HfSnSeS3, sheet
functional: PET-OMat-S (machine-learned potential)
energy of mixing from HfSnSe4 and HfSnS4 as such sheets: 11.61 meV/atom